First-principles data

We ran r2SCAN meta-GGA on Sn5CoNa2 (space group C2, no. 5) and found that its maximum local magnetic moment is 1.62 μB, its net magnetization is 0.00 T, its absolute value of the spin polarization at E$_F$ is 0.00 % and its E(lowest non-FM order) − E(FM) is -4.9 meV per magnetic atom.